SrMg2Ag (Cmcm) was studied in DFT (r2SCAN), where its mean atomic volume equals 27 Å³ per atom. Within r2SCAN+D3(BJ), tin substituting for antimony (Sn$_{\mathrm{Sb}}$) (site 2 of 2) in ordered ScAs$_{0.25}$Sb$_{0.75}$ (Cmmm, no. 65) (site fraction 1/12) is found to have an average DOS within approximately ±0.4 eV of the Fermi level of 0.194 states/eV per atom. Zr4VIrGa2 (I4/mmm) was studied in SevenNet-0 (machine-learned potential) (remark: doubtful: the cell and its end members may not have kept one structure), where its enthalpy of mixing ΔH$_{mix}$ from the I4/mmm end members Zr$_{5}$IrGa$_{2}$ and V$_{5}$IrGa$_{2}$ equals -58.20 meV per atom. Within DFT-PBEsol, a neutral barium self-interstitial (Ba$_{\mathrm{i}}$) in Ba3 O9 Ti1 Zr2 (P$\bar{3}$m1, no. 164) (supercell size: 30 atoms, reference: pure elements) is found to have an E$_{f}$ of 7.3 eV. Within DFT (r2SCAN), As1 Au3 Cs1 Rb2 Sb1 (R3m, no. 160) is found to have a directionally averaged hole effective mass (harmonic mean) of 0.564 m_0, a polycrystalline shear modulus in the Voigt-Reuss-Hill approximation of 8.67 GPa, a VRH Young's modulus of 22.75 GPa, an enthalpy of mixing ΔH$_{mix}$ from the R$\bar{3}$m end members CsRb$_{2}$Au$_{3}$As$_{2}$ and CsRb$_{2}$Au$_{3}$Sb$_{2}$ of 1.700 meV per atom, an isotropic Poisson ratio (VRH) of 0.313 and an aggregate compressional wave velocity V$_{P}$ of 2.156 km/s. Within DFT (LDA), the (100) face of Bi1 Na2 Rb1 (Pmmn, no. 59) (film thickness 10.9 Å) is found to have an electron affinity χ of 3.2 eV. The (010) face of Cd2 Hg1 O3 (Imm2, no. 44) (film thickness 10.8 Å) was studied in DFT (LDA), where its electron affinity χ equals 5.9 eV. Within DFT (r2SCAN), In substituting for Al (site 1 of 3) in RhCo5Al6 (P4/mmm) (1 in 24) is found to have an average DOS within approximately ±0.4 eV of the Fermi level of 0.456 states/eV per atom.